Simulation summary

| Compound | Case | Method | Remark | Result |
|---|---|---|---|---|
| amorphous SiO2 | one N2 molecule | rev-vdW-DF2 on r2SCAN+rVV10 geometries | not checked against measurements; a learned potential made the glass | gas permeation barrier, taken as the maximum insertion energy along the easiest path through the glass with respect to the free gas (median of 5 supercells) 0.91 eV; median percolation barrier for diffusion through 5 glass cells, each measured from its deepest site 1.14 eV |
| porous low-k organosilicate glass (SiCOH) with two methyl groups per three Si atoms (simulated as Si27C18O45H54) | one Ar atom, bottleneck of one cell, d(center–nearest atom) = 2.81 Å in the unperturbed host, guest–host d_min = 2.88 Å for Ar···H | rev-vdW-DF2 on r2SCAN+rVV10 geometries | not checked against measurements; the glass is a bond-switching model; the top is approximate, as no saddle converged | activation energy for permeation, from the gas phase to the top of the easiest path through the glass -0.09 eV; percolation barrier for diffusion through the glass, measured from the deepest site 0.10 eV |
| hydrogenated silicon nitride glass (SiN:H, H atomic fraction 20%) represented by Si44N62H26 | one Kr atom, at the bottleneck of one cell, in a ring of 8 Si and 8 N atoms, centered 1.32 Å from the nearest atom of the unperturbed glass, shortest contact Kr–H 2.33 Å | r2SCAN+rVV10 | not checked against measurements; the glass is a bond-switching model | activation energy for permeation, from the gas phase to the top of the easiest path through the glass 3.65 eV; percolation barrier for diffusion through the glass, measured from the deepest site 3.19 eV; ΔZPE (permeation barrier) 0.02 eV |
| organosilicate glass (SiCOH) with one methyl group to three Si (modelled as Si30C10O55H30) | one Ne atom, at one cell's bottleneck, in a ring of 9 Si and 9 O atoms, centred 2.15 Å from the nearest atom of the undisturbed glass, closest contact Ne to H 2.27 Å | r2SCAN+rVV10 | not checked against measurements; the glass is a bond-switching model | activation energy for permeation, from the gas phase to the top of the easiest path through the glass 0.03 eV; percolation barrier for diffusion through the glass, measured from the deepest site 0.16 eV; ΔZPE (permeation barrier) 0.02 eV |
| hydrogenated amorphous silicon carbide (SiC:H) with 42% H (modelled as Si40C44H60) | one N2 molecule, at one cell's bottleneck, in a ring of 12 Si and 12 C atoms, centred 1.37 Å from the nearest atom of the undisturbed glass, closest contact N to H 2.19 Å | r2SCAN on r2SCAN+rVV10 geometries | not checked against measurements; the glass is a bond-switching model | activation energy for permeation, from the gas phase to the top of the easiest path through the glass 2.46 eV; percolation barrier for diffusion through the glass, measured from the deepest site 1.86 eV |
| hydrogenated amorphous silicon carbonitride (SiCN:H) with 39% H (modelled as Si36N22C28H54) | one N2 molecule | rev-vdW-DF2 on r2SCAN+rVV10 geometries | not checked against measurements; the glass is a bond-switching model; in some cells the top is approximate, as no saddle converged, or a lower path may be missing | gas permeation barrier, taken as the maximum insertion energy along the easiest path through the glass with respect to the free gas (median of 5 supercells) 0.58 eV; median percolation barrier for diffusion through 5 glass cells, each measured from its deepest site 0.70 eV |
| SiOCN glass (H atomic fraction 11%, model stoichiometry Si40O40N18C10H14) | one triplet O2 molecule, site: one cell's bottleneck, ring: 7 Si, 2 N, 5 O, center to nearest atom of undisturbed glass: 1.73 Å, shortest contact: O–O 2.37 Å | PBE0-D3(BJ) on r2SCAN+rVV10 geometries | not checked against measurements; the glass is a bond-switching model; the search can miss sites where the gas takes an electron or reacts | activation energy for permeation, from the gas phase to the top of the easiest path through the glass 1.74 eV; percolation barrier for diffusion through the glass, measured from the deepest site 1.97 eV |
| amorphous SiO2 with one OH group per six Si atoms (Si36O75H6 model) | one NH3 molecule, bottleneck of one cell, d(center–nearest atom) = 0.6 Å in the unperturbed host, guest–host d_min = 2.01 Å for H···O | r2SCAN+rVV10 | not checked against measurements; the glass is a bond-switching model; what the saddle joins is unconfirmed; the barrier is only a lower bound for its path; a lower path may be missing | activation energy for permeation, from the gas phase to the top of the easiest path through the glass 0.47 eV; percolation barrier for diffusion through the glass, measured from the deepest site 1.34 eV; ΔZPE (permeation barrier) 0.16 eV |